First-principles data

At the HISS+SOC level, a sheet of Hf1 S2 Se4 Sn2 in C2/m (thickness 1 layer) shows an ionisation energy of 6.73 eV.
According to r2SCAN, the Ba1 Cu1 Ir1(100) surface in C2/m (t_film = 21.2 Å) has a surface energy σ of 0.60 J m-2.
According to r2SCAN, the Al2 Co3 Ti1(010) surface in Cmmm (t_film = 6.1 Å) has an electron work function of 4.59 eV.
At the PBEsol level, the C1 Cl1 Gd2(112̄0) surface in R3̄m (t_film = 7.3 Å) shows a magnetization M of 3.67 μB per atom.
At the SCAN+rVV10 level, Se_{Cu} in roquesite (copper indium sulfide) (on 1 of 8 sublattice sites) (remark: doubtful: it includes the strain energy of another functional's geometry) shows a ΔE_sub of 2.42 eV.
According to r2SCAN, Va_{C}⁰ (site 3 of 4) in C2 Nb1 Ta1 in P2/m (24-atom supercell, elemental reference states) has a ΔEf of 0.60 eV.
At the PET-OMat-S (machine-learned potential) level, O8 Pb3 Sr1 V2 in Amm2 shows an atomic volume of 14.3 Å³ per atom.
According to HLE16, the cobalt antimonate(112̄0) surface in P3̄1m (t_film = 10.4 Å) (remark: not the ground state) has a magnetization M of 0.33 μB per atom.
At the r2SCAN+SOC level, the Al1 Ru3 Sc2(100) surface in Cmmm (t_film = 10.8 Å) (remark: doubtful: it includes the strain energy of another functional's geometry) shows a surface energy σ of 2.15 J m-2.
According to HSE12s, Ta4Co5Sb5 in I-4 has a computed largest Eg near the Fermi energy of 1.334 eV and a computed ε(lowest unoccupied) − ε(highest occupied) of 1.334 eV.
At the r2SCAN+rVV10 level, Te substituting for I in ICl in Cmcm (1 in 16) shows a M_tot per cell of 1 μB and a highest spin magnetic moment among all atomic sites of 0.462 μB.
At the rev-vdW-DF2 level, Cu2 Ga2 Hf1 Ni2 Ti1 in P4̄m2 shows a density of states N(E) averaged over approximately EF ± 0.4 eV of 0.450 states/eV per atom.
According to rev-vdW-DF2, a sheet of Ir1 P1 S3 Se1 in C2/m (2 monolayers) has an ionisation energy of 5.76 eV.
According to PBEsol, a neutral Sb vacancy (site 3 of 4) in La4Ni3Sb8 in P-4m2 (30-atom cell) has a density of states N(E) averaged over approximately EF ± 0.4 eV of 0.689 states/eV per atom.
At the r2SCAN level, a (110) film of Al2 Pd1 (approx. thickness 15 Å, Si instead of the outermost Al) shows a density of states N(E) averaged over approximately EF ± 0.2 eV of 0.444 states/eV per atom.
According to r2SCAN, Ba2TaO4 in I4/mmm has an atomic volume of 16.0 Å³ per atom.
According to HSE06, S_{O} (site 2 of 3) in O5 Ru2 in C2/c (on 1 of 20 sublattice sites) (remark: doubtful: it includes the strain energy of another functional's geometry) has a ΔE_sub of 0.14 eV.
At the HSE06 level, In5 Ir1 Rh4 in P4/mmm shows a density of states N(E) averaged over approximately EF ± 0.2 eV of 0.269 states/eV per atom.
At the r2SCAN level, Cu substituting for Zn (site 6 of 8) in Zn8S3Te5 in Pm (1 in 16) shows a computed largest Eg near the Fermi energy of 0.800 eV and a computed ε(lowest unoccupied) − ε(highest occupied) of 0.000 eV.
According to HSE06, the Pt1 Sr2 Zn1(010) surface in Amm2 (t_film = 8.9 Å) has an electron work function of 2.91 eV.
According to HSE06, Bᵢ⁰ in Hf1 Mo1 N2 in P6̄m2 (32-atom supercell, elemental reference states) (remark: doubtful: it includes the strain energy of another functional's geometry) has a ΔEf of 0.86 eV.
According to HSE06, the Ge1 Si1 Ti1 Zr1(010) surface in Pm (t_film = 5.5 Å) (remark: doubtful) has a density of states N(E) averaged over approximately EF ± 0.2 eV of 0.184 states/eV per atom.
According to r2SCAN, Al2 Mg1 Pt2 in Pmmn (remark: doubtful: the k-mesh, or the interpolation on it, may be too coarse) has a length of lattice vector a of 4.201 Å and a cell parameter along the c axis of 9.200 Å.
According to LDA, Pt_{Ni} (next to 8 Ni and 4 Si) in Ni6 Si1 V1 in P4/mmm (16.7% Pt-doped) (remark: doubtful: the average over energy may be far from the value at the Fermi level itself, and can even change the other way) has a density of states N(E) averaged over approximately EF ± 0.4 eV of 0.850 states/eV per atom.
According to PBEsol, As2 Ba1 Mn2 O1 in P4/mmm has a length of lattice vector a of 4.039 Å and a cell parameter along the c axis of 6.504 Å.
At the optB88-vdW level, Al4 Au3 Ge1 La2 in P4̄m2 shows a density of states N(E) averaged over approximately EF ± 0.4 eV of 0.416 states/eV per atom.
At the MS-B86bl level, Pb_{As} in As2 Cu1 Pd7 in I4/mmm (on 1 of 6 sublattice sites) shows a density of states N(E) averaged over approximately EF ± 0.4 eV of 0.504 states/eV per atom.
At the TM level, a sheet of niobium oxide dibromide in P1̄ (2 monolayers) shows a computed bandgap of 0.90 eV.
At the r2SCAN level, In substituting for Ag in Mo5Ag2 in I4/mmm (1 in 10) shows a length of lattice vector a of 3.126 Å, a cell parameter along the c axis of 23.59 Å, a doped-site bond distance d_avg, averaged over the 14 nearest neighbours of 3.082 Å and a relative change in mean atomic volume of 1.530 %.
According to MACE-MPA-0 (machine-learned potential), O4 Pt1 Ru1 in P2₁/c has an atomic volume of 11.1 Å³ per atom.
At the LDA level, Ge1 Mn2 Si3 in Amm2 shows an atomic volume of 11.7 Å³ per atom.
At the optB88-vdW level, In3 N7 Sc3 Y1 in Cm shows a computed largest Eg near the Fermi energy of 1.405 eV and a computed ε(lowest unoccupied) − ε(highest occupied) of 1.405 eV.